Simulation summary

C6H12CaO12S2 (P-1) / r2SCAN+rVV10 / stiffness matrix element C11 29.1 GPa / stiffness matrix element C12 10.0 GPa / stiffness matrix element C13 10.5 GPa / stiffness matrix element C22 36.1 GPa / stiffness matrix element C23 17.2 GPa / stiffness matrix element C33 99.3 GPa
MgSi (Pnma, no. 62) / r2SCAN / stiffness matrix element C44 32.4 GPa / stiffness matrix element C55 31.9 GPa / stiffness matrix element C66 28.3 GPa
C10H11FINO2 (P-1, no. 2) / r2SCAN+rVV10 / stiffness matrix element C45 -2.5 GPa / stiffness matrix element C46 -0.4 GPa / stiffness matrix element C56 -1.8 GPa
AgCa8Rh2 (Cm, no. 8) / r2SCAN / stiffness matrix element C44 10.2 GPa / stiffness matrix element C55 13.5 GPa / stiffness matrix element C66 3.8 GPa / stiffness matrix element C15 -6.0 GPa / stiffness matrix element C25 0.3 GPa / stiffness matrix element C35 4.6 GPa
KO12P4Pr (P21, no. 4) / r2SCAN / stiffness matrix element C46 -3.1 GPa
BiCu3O4 (Pm-3n) / r2SCAN / stiffness matrix element C11 263 GPa / stiffness matrix element C12 124 GPa / stiffness matrix element C44 38.8 GPa
AsO9P3 (Cc, no. 9) / r2SCAN / stiffness matrix element C44 19.9 GPa / stiffness matrix element C55 22.9 GPa / stiffness matrix element C66 43.5 GPa / stiffness matrix element C15 -16.6 GPa / stiffness matrix element C25 1.6 GPa / stiffness matrix element C35 -6.2 GPa
Nb2O11Sr6 (P1, no. 1) / r2SCAN / stiffness matrix element C45 2.7 GPa / stiffness matrix element C46 -3.8 GPa / stiffness matrix element C56 -1.8 GPa